DFT results

Crystal	Space group	System	Functional	Average outward relaxation of the first-neighbor shell around the defect [Å]	Largest atomic shift in the host crystal [Å]
Ba2Ag4Bi3Sb	P-4m2	neutral Ag-site vacancy (site 3 of 3), supercell size: 30 atoms	r²SCAN	-0.171	0.484
Hg2Zn5S6Se	P1	neutral Zn-site vacancy (site 3 of 5), supercell size: 28 atoms	r²SCAN	-0.066	0.191
Nb13Au3	Pmmm	neutral Au-on-Nb antisite defect (site 3 of 6), supercell size: 32 atoms	r²SCAN	0.008	0.090
La4Cu4O4SSe3	P4mm	neutral O-site vacancy, supercell size: 32 atoms	r²SCAN	0.061	0.067
MgNiSi3	I4mm	neutral Si-on-Mg antisite defect, supercell size: 25 atoms	r²SCAN	0.016	0.294
PdAu2Zn2	R-3m	neutral Au-on-Zn antisite defect, supercell size: 35 atoms	r²SCAN	0.027	0.264
Zr5Sb3S	P-31m	neutral Sb-site vacancy, supercell size: 54 atoms	r²SCAN	-0.043	0.154
Cd6SSe2Te3	C222	neutral Se-site vacancy, supercell size: 24 atoms	r²SCAN	0.030	0.788
La5Ir2O12	C2/m	neutral La-site vacancy (site 3 of 3), supercell size: 38 atoms	r²SCAN	0.247	0.412
Al	P31m	neutral single vacancy (site 3 of 4), supercell size: 54 atoms	GGA-PBEsol	-0.038	0.127
Pd4In3Al	P4/mmm	neutral Pd-on-Al antisite defect, supercell size: 32 atoms	r²SCAN	0.103	0.135
Hf2VPtN	P4/mmm	neutral Hf-on-vanadium antisite defect, supercell size: 30 atoms	r²SCAN	0.112	0.112
Cd3Hg2S4Te	Imm2	neutral Hg-site vacancy (next to 4 S), supercell size: 30 atoms	r²SCAN	-0.092	0.212
Sr2Au2Al	C2/m	neutral Sr-site vacancy (8-fold site), supercell size: 30 atoms	r²SCAN	0.168	0.541
SrMoGeO5	C2/c	neutral O-site vacancy (site 1 of 3), supercell size: 32 atoms	r²SCAN	-0.038	0.117
ZnGa6SnN8	Pm	neutral Zn-on-Ga antisite defect (site 5 of 6), supercell size: 32 atoms	r²SCAN	0.058	0.073
Ni2CuAl5	R3m	neutral Ni-site vacancy (12-fold site), supercell size: 32 atoms	r²SCAN	-0.027	0.066
Zr2BTe	P63/mmc	neutral Zr-site vacancy, supercell size: 32 atoms	r²SCAN	0.114	0.114
La3Rh4Ga2	C2/m	neutral Rh-on-Ga antisite, 27-atom cell	r²SCAN	0.065	0.270
Fe6PtNi5	Cmmm	neutral Fe-site vacancy (next to 4 Fe, 6 Ni and 2 Pt), supercell size: 36 atoms	r²SCAN	-0.044	0.097
Hf2InC MAX phase	-	neutral C-site vacancy, supercell size: 32 atoms	r²SCAN	0.071	0.073
PtNiGe	P4/nmm	neutral Ni-site vacancy, supercell size: 24 atoms	GGA-PBEsol	-0.042	0.092
SnGe3O8	C2/m	neutral O-site vacancy (site 2 of 3), supercell size: 36 atoms	HSE	-0.024	0.374
Pd8Si2P	P-1	neutral Si vacancy, 33-atom cell	r²SCAN	0.001	0.234